First-principles data

Formula; System; Method; Remark; Result
an adlayer of CO on Ir(100); 1.19 nm² cell; RPBE//rev-vdW-DF2; -; "ΔE_ads per adsorbate (mean, 0.8 nm^-2, negative = exothermic) -1.87 eV; ΔE_ads per adsorbate (mean, 3.4 nm^-2, negative = exothermic) -1.91 eV; ΔE_ads per adsorbate (mean, 6.7 nm^-2, negative = exothermic) -1.92 eV; ΔE_ads per adsorbate (mean, 8.4 nm^-2, negative = exothermic) -1.75 eV; ΔE_ads per adsorbate (mean, 10.1 nm^-2, negative = exothermic) -1.64 eV; ΔE_ads per adsorbate (mean, 11.8 nm^-2, negative = exothermic) -1.46 eV"
COD overlayer on Rh(100); 1.16 nm² cell, cod: 1,5-cyclooctadiene; r²SCAN+rVV10//rev-vdW-DF2; "not checked against measurements; a forced packing, past saturation"; ΔE_ads per adsorbate (mean, 4.3 nm^-2, negative = exothermic) -0.79 eV